Simulation summary

At the r2SCAN meta-GGA level, CeRhAs [Pnma] shows an elastic modulus c11 of 113 GPa, an elastic modulus c12 of 55.1 GPa, an elastic modulus c13 of 72.7 GPa, an elastic modulus c22 of 171 GPa, an elastic modulus c23 of 150 GPa and an elastic modulus c33 of 210 GPa.
According to r2SCAN meta-GGA, NiCoZr6 [Amm2] has an elastic modulus c11 of 155 GPa, an elastic modulus c12 of 86.0 GPa, an elastic modulus c13 of 89.0 GPa, an elastic modulus c22 of 180 GPa, an elastic modulus c23 of 72.0 GPa and an elastic modulus c33 of 143 GPa.
According to r2SCAN meta-GGA, KSr4B3O9 [Ama2] has an elastic modulus c11 of 166 GPa, an elastic modulus c12 of 51.1 GPa, an elastic modulus c13 of 51.4 GPa, an elastic modulus c22 of 124 GPa, an elastic modulus c23 of 54.4 GPa and an elastic modulus c33 of 162 GPa.
According to r2SCAN+rVV10, LaYbSe3 [Cmcm] has an elastic modulus c11 of 125 GPa, an elastic modulus c12 of 39.6 GPa, an elastic modulus c13 of 38.6 GPa, an elastic modulus c22 of 76.0 GPa, an elastic modulus c23 of 58.8 GPa and an elastic modulus c33 of 108 GPa.
At the r2SCAN meta-GGA level, RhNa3H6 [Pnma] shows an elastic modulus c44 of 20.7 GPa, an elastic modulus c55 of 16.8 GPa and an elastic modulus c66 of 12.5 GPa.
At the r2SCAN+U level, Fe5P6TeO24 [P1] shows an elastic modulus c11 of 145 GPa, an elastic modulus c12 of 95.0 GPa, an elastic modulus c13 of 89.5 GPa, an elastic modulus c22 of 174 GPa, an elastic modulus c23 of 85.6 GPa and an elastic modulus c33 of 201 GPa.
According to r2SCAN meta-GGA, HoSr2SbO6 [P21/c] has an elastic modulus c11 of 246 GPa, an elastic modulus c12 of 115 GPa, an elastic modulus c13 of 91.1 GPa, an elastic modulus c22 of 246 GPa, an elastic modulus c23 of 80.0 GPa and an elastic modulus c33 of 276 GPa.
At the r2SCAN+U level, ZnVP2O7 [P21/c] shows an elastic modulus c11 of 237 GPa, an elastic modulus c12 of 115 GPa, an elastic modulus c13 of 80.1 GPa, an elastic modulus c22 of 222 GPa, an elastic modulus c23 of 72.5 GPa and an elastic modulus c33 of 193 GPa.